Compound	System	Theory	Remark	Bader charge of Hf (ground state) [e]	Bader charge of Hf (with the core hole, counting its charge) [e]
clean (001) face of HfO2 in the monoclinic phase	surface Hf atom (bonded to 5 O, and to O of the adsorbate; 0.8 Å below the adsorbate-free surface's top heavy atom) beside reacted O3 (split into O2 (on Hf) and O (on Hf and O)), surface coverage 0.95 nm⁻²	r2SCAN on r2SCAN+rVV10 geometries	the surface is metastable, as it has a lower form; other products may be lower	2.53	2.66